Computed values

PBEsol run on GeSi11 [Pmm2] finished: bulk modulus = 92 GPa